According to LAK on r²SCAN geometries, a Zn atom (bonded to 4 O; 2.62 Å from the defect) at an O vacancy holding one H (charge +1; as H on metal; the missing O was bonded to 1 Ga and 3 Zn; nearest metals Zn at 1.8 Å, Zn at 1.9 Å, Zn at 2.6 Å, Ga at 3.0 Å and In at 3.4 Å) in amorphous-phase InGaZnO4 (remark: such values missed their lab check; a learned potential made the glass) has a ⁶⁷Zn quadrupolar coupling constant C_Q of -23.0 MHz.